| crystal | system | method | remark | energy of the transition state less that on the clean surface, both relative to the gas [eV] |
|---|---|---|---|---|
| splitting of surface-bound IrF6 into surface-bound IrF5 and F on the Al/Ir-terminated (110) face of IrAl already carrying 6.8 CH3 adsorbates per square nanometer | surface cell area 1.02 nm² | optB88-vdW//rev-vdW-DF2 | the same calculation in rev-vdW-DF2 missed its lab check on clean surfaces' barriers; the saddle has no imaginary mode on a rigid slab; it binds differently on the clean surface | 0.60 |
| reaction Mo(CH2CHCH2)Cp(CO)2* + H* → Mo(CH2CHCH2)(CO)2* + CpH* on Mo(110) precovered with 11.4 H per nm² | surface cell area 1.75 nm² | r²SCAN+rVV10//rev-vdW-DF2 | the same calculation in rev-vdW-DF2 missed its lab check on clean surfaces' barriers; the barrier may be too high, as the path starts above the reactants' lowest state; only an estimate, as no saddle converged; the clean surface's cell may differ in width; the clean surface's value is doubtful; it binds differently on the clean surface | 2.00 |
| N2O* → NO* + N* on Ru(0001) at a DMPD precoverage of 1.3 nm⁻² | 1.59 nm² cell, dmpd: 2,4-dimethylpentadienyl | rev-vdW-DF2 | this method missed its lab check on clean surfaces' barriers; the clean surface's value is doubtful; the clean surface's cell may differ in width | -0.13 |
| the reaction SiHCl3* → SiHCl2* + Cl* on Si-terminated PtSi(011) (axes b < a < c) precovered with 3.8 PF3 per nm² | 1.58 nm² cell | r²SCAN+rVV10//rev-vdW-DF2 | the same calculation in rev-vdW-DF2 missed its lab check on clean surfaces' barriers; the layer has a lower arrangement that the search missed; the barrier may be too high, as the path starts above the reactants' lowest state; the layer rearranges into a higher form than its reference, and a lower one may exist; the saddle is mainly another motion than the bond's breaking; the clean surface's value is doubtful | 0.14 |
| reaction Rh(acac)(CO)2* → Rh(acac)(CO)* + CO* on Rh(211) precovered with 1.7 acac per nm² | 1.78 nm² cell, acac: acetylacetonate | rev-vdW-DF2 | this method missed its lab check on clean surfaces' barriers; it binds differently on the clean surface | 1.43 |
| elementary step Ir(hfac)(CO)2* → Ir(hfac)(CO)* + CO* on Al-precovered Ir(211) (4.4 Al/nm²) | 1.82 nm² cell, hfac: hexafluoroacetylacetonate | r²SCAN+rVV10//rev-vdW-DF2 | the same calculation in rev-vdW-DF2 missed its lab check on clean surfaces' barriers; the clean surface's value is doubtful | -0.95 |
| reaction Co(CH2CHCH2)(CO)3* → Co(CH2CHCH2)(CO)2* + CO* on the Co/Si termination of CoSi(100) precovered by CH3 at 5.1 per nm² | surface cell area 1.56 nm² | r²SCAN+rVV10//rev-vdW-DF2 | the same calculation in rev-vdW-DF2 missed its lab check on clean surfaces' barriers; the slab's lower magnetic state isn't used; the clean surface's value is doubtful | 1.28 |
| the reaction SiH3CH3* → SiH2CH3* + H* on Si-terminated tetragonal MoSi2(112) precovered with 3.6 (Cp) per nm² | 1.65 nm² cell | rev-vdW-DF2 | this method missed its lab check on clean surfaces' barriers; the layer rearranges into a higher form than its reference, and a lower one may exist; the search may have missed a lower arrangement of the layer; the clean surface's cell may differ in width; it binds differently on the clean surface | 0.73 |
| SiH3N(CH3)2* → N(CH3)2* + SiH3* on O-precovered, Si-terminated Mo3Si(110) (16.3 O/nm²) | surface cell area 1.35 nm² | rev-vdW-DF2 | this method missed its lab check on clean surfaces' barriers; the barrier may be too high, as the path starts above the reactants' lowest state; the surface itself rearranges; counts from the reactant's rearranged layer; the top may be too high, as its layer is in a higher form than the reactant's; the search may have missed a lower arrangement of the layer; may include a further rebuilding of the surface; it binds differently on the clean surface | 0.93 |
| reaction Ru(Me-amd)2(CO)2* → Ru(Me-amd)2(CO)* + CO* on Al-terminated RuAl(100) precovered with 1.9 CH3CH(CH2)CH3 per nm² | 1.61 nm² cell, Me-amd: N,N'-dimethylacetamidinate | rev-vdW-DF2 | this method missed its lab check on clean surfaces' barriers; the saddle has no imaginary mode on a rigid slab; DFT didn't follow the whole path; it binds differently on the clean surface | -0.77 |
| reaction AlH3(N(CH3)3)* → AlH2(N(CH3)3)* + H* on Al-terminated θ-CuAl2(001) precovered with 1.1 iPr-amd per nm² | 1.83 nm² cell, iPr-amd: N,N'-diisopropylacetamidinate | r²SCAN+rVV10//rev-vdW-DF2 | the same calculation in rev-vdW-DF2 missed its lab check on clean surfaces' barriers; the saddle is mainly another motion than the bond's breaking; the clean surface's cell may differ in width | 0.37 |
| Co(CH2CHCH2)(CO)3* → Co(CH2CHCH)(CO)3* + H* on the Si-terminated CoSi2(111) surface with 6.1 CH2CHCH2/nm² preadsorbed | surface cell area 1.49 nm² | RPBE//rev-vdW-DF2 | the surface itself rearranges; it binds differently on the clean surface | 2.79 |
| the reaction SiHCl3* → SiCl3* + H* on Si-terminated MnP-type RhSi(011) (axes b < a < c) precovered with 3.8 PF3 per nm² | 1.58 nm² cell | r²SCAN+rVV10//rev-vdW-DF2 | the same calculation in rev-vdW-DF2 missed its lab check on clean surfaces' barriers; it binds differently on the clean surface | 0.26 |
| splitting of surface-bound SiH3Cl into adsorbed SiH2Cl and one hydrogen adatom on the silicon-terminated (112) face of tetragonal WSi2 precovered with 18.5 tungsten atoms per square nanometer | surface cell area 1.24 nm² | rev-vdW-DF2 | this method missed its lab check on clean surfaces' barriers; the surface itself rearranges; the layer rearranges into a higher form than its reference, and a lower one may exist; the layer is metastable; only an estimate, as no saddle converged; a reactant or product has no intact minimum; the clean surface's value is doubtful; it binds differently on the clean surface | -2.55 |
| the reaction SiH2Cl2* → SiH2Cl* + Cl* on Si-terminated C54-TiSi2(111) precovered with 3.9 (Cp) per nm² | 1.82 nm² cell | r²SCAN+rVV10//rev-vdW-DF2 | the same calculation in rev-vdW-DF2 missed its lab check on clean surfaces' barriers; the layer has a lower arrangement that the search missed; the barrier may be too high, as the path starts above the reactants' lowest state; only an estimate, as no saddle converged; it binds differently on the clean surface; the clean surface's cell may differ in width; the clean surface's value is doubtful; further bonds break past the saddle | 1.18 |
| NbF5* → NbF4* + F* on the Si-terminated NbSi2(10-12) surface with 6.5 CH3/nm² preadsorbed | surface cell area 1.53 nm² | r²SCAN+rVV10//rev-vdW-DF2 | the same calculation in rev-vdW-DF2 missed its lab check on clean surfaces' barriers; the surface itself rearranges; the layer rearranges into a higher form than its reference, and a lower one may exist; may include a further rebuilding of the surface; only an estimate, as no saddle converged; it binds differently on the clean surface | 1.38 |